Computed values

When Hf3Zr3SiC2N3 (space group No. 8) ((001)-plane biaxial strain: +0.8%) is calculated with GGA-PBEsol, the volume per atom is 13.2 Å3/atom.
We ran SevenNet-0 (machine-learned potential) on GeSi9 (space group No. 160) ((0001)-plane biaxial strain: +3%) and found that its volume per atom is 21.5 Å3/atom.
We ran MACE-MPA-0+D3(BJ) (machine-learned potential) on HfZr2GeO8 (space group No. 44) and found that its volume per atom is 12.1 Å3/atom.
We ran EAM (force field) on CuCo3 (space group No. 166) and found that its bulk modulus is 157 GPa.
We ran rev-vdW-DF2 on HfZrTiN3 (space group No. 156) (+1% strain applied along the [0001] axis) and found that its density of states within about 0.2 eV of the Fermi energy is 0.356 states/eV per atom.
We ran MACE-MPA-0+D3(BJ) (machine-learned potential) on Hf2S3Se (space group P3m1) and found that its formation energy per atom is -1.62 eV/atom.
When Co2FeAl (space group No. 225) is calculated with SCAN (remark: doubtful), the density of states within about 0.2 eV of the Fermi energy is 0.204 states/eV per atom and the spin polarization near E_F is 91.55 %.
We ran SevenNet-0 (machine-learned potential) on KLaAu4O8 (space group I-4) (+2% biaxial strain in the (001) plane) and found that its volume per atom is 15.4 Å3/atom.